Within GGA-PBEsol, randomly placed Co atoms on Al sites in Al in Fm-3m (2.9 per 100 lattice sites, begun with parallel moments) is found to have a d_min(Co–Co) of 3.06 Å, a minimum Co–Al nearest-neighbor distance of 2.57 Å and a d_min(Al–Al) of 2.59 Å.